Computed values

r2SCAN+rVV10 gives the reaction Hf(MeCp)2Me(OMe) → C14H19HfO* + H* (by C-H scission; Hf(MeCp)2Me(OMe) = methoxo(methyl)bis(methylcyclopentadienyl)hafnium) on clean ruthenium (0001) surface (1.01 nm² cell) (remark: not checked against measurements; other bonds change too) a reaction energy to the adsorbed products, relative to the separated reactants of -3.20 eV.
r2SCAN+rVV10 predicts that the reaction [C6H6O3P]* + Ru(tmm)(CO)3 → [C6H6O3P]Ru(tmm)(CO)2* + CO (Ru(tmm)(CO)3 = tricarbonyl(trimethylenemethane)ruthenium) at a full inhibitor layer of phenylphosphonic acid (bound by PhPO3H2 + OH* → PC6H6O3* + H2O; 3.4 per nm²) on a-SiO2 with a surface OH coverage of 4.1 per nm² (1.45 nm² cell) (remark: not checked against measurements; one patch of a glass that a learned potential made; the slab has a lower form) has a reaction energy to the adsorbed products, relative to the separated reactants of 0.95 eV and a net reaction energy with reactants and products at infinite separation of 1.12 eV.
r2SCAN+rVV10 gives the reaction Hf(MeCp)2Me2 → Hf(MeCp)2Me* + Me* (Hf(MeCp)2Me2 = dimethylbis(methylcyclopentadienyl)hafnium) on bare Mo(110) (1.12 nm² cell) (remark: not checked against measurements) a reaction energy to the adsorbed products, relative to the separated reactants of -2.73 eV.
r2SCAN+rVV10 gives the reaction HfCl4 → HfCl4* (between the inhibitors) at a full inhibitor layer of pinacolborane (bound by HBpin + H* → BC6H12O2* + H2; 3.3 per nm²), less one molecule per cell, on a-HfO2 with a surface OH coverage of 6.7 per nm² (1.19 nm² cell) (remark: not checked against measurements; one patch of a glass that a learned potential made) a reaction energy to the adsorbed products, relative to the separated reactants of -1.90 eV.
optB88-vdW//r2SCAN+rVV10 predicts that the reaction RuCpEt(CO)2 → Ru(C5H5)Et(CO)* + CO* (RuCpEt(CO)2 = dicarbonyl(cyclopentadienyl)(ethyl)ruthenium) at a full inhibitor layer of bis(dimethylamino)dimethylsilane (bound by SiMe2(NMe2)2 → SiC4H12N* + C2H6N*; 1.1 per nm²), less one molecule per cell, on bare TiN(100) slab (1.78 nm² cell) (remark: not checked against measurements; other bonds change too) has a reaction energy to the adsorbed products, relative to the separated reactants of -1.06 eV.
rev-vdW-DF2//r2SCAN+rVV10 predicts that the reaction [C4H9S]* + MoCp2H2 → H* + [C4H9S]MoH(C5H5)2 (MoCp2H2 = bis(cyclopentadienyl)dihydridomolybdenum) at a full inhibitor layer of butanethiol (bound by BuSH → C4H9S* + ½ H2; 6.1 per nm²), less one molecule per cell, on bare W(110) (1.48 nm² cell) (remark: not checked against measurements; other bonds change too; the reference layer relaxed to a lower form) has a reaction energy to the adsorbed products, relative to the separated reactants of 1.62 eV and a net reaction energy with reactants and products at infinite separation of 1.64 eV.
r2SCAN+rVV10 gives the reaction MoO2Cl2 → MoO2Cl* + Cl* at a full inhibitor layer of acetylacetone (enol) (bound by Hacac + OH* → C5H7O2* + H2O; 2.8 per nm²), less one molecule per cell, on (0001) surface of wurtzite CoO bearing 5.7 bridging OH groups per square nanometre, representing cobalt native oxide (1.40 nm² cell) (remark: not checked against measurements) a reaction energy to the adsorbed products, relative to the separated reactants of -2.72 eV.
r2SCAN+rVV10 predicts that the reaction C8H17S* + H2 → OctSH + H* at a full inhibitor layer of 1-octanethiol (bound by OctSH → C8H17S* + ½ H2; 6.1 per nm²) on clean copper (111) surface (1.48 nm² cell) (remark: this method missed its lab check on layers' densities and losses) has a reaction energy to the adsorbed products, relative to the separated reactants of 0.74 eV, a net reaction energy with reactants and products at infinite separation of 2.40 eV, an annealed-surface reaction energy, separated reactants to separated products of 2.12 eV and a desorption energy of the gaseous by-product of 1.66 eV.
ωB97M-V//r2SCAN+rVV10 predicts that the reaction [C9H21NO3Si]H* + Ru(EtCp)2 → [C9H21NO3Si]Ru(EtCp)* + EtCpH (Ru(EtCp)2 = bis(ethylcyclopentadienyl)ruthenium) at a full inhibitor layer of (3-aminopropyl)triethoxysilane (bound by APTES → SiC9H22NO3* + H*; 1.7 per nm²) on amorphous Si3N4 with 4.3×10¹⁴ cm⁻² NH2 and 4.3×10¹⁴ cm⁻² NH (1.16 nm² cell) (remark: not checked against measurements; a spectator ligand has slipped on or left its metal; its edge-sharing tetrahedra may be unusually reactive; one patch of a glass that a learned potential made; the reference layer relaxed to a lower form; the slab has a lower form) has a reaction energy to the adsorbed products, relative to the separated reactants of 3.14 eV.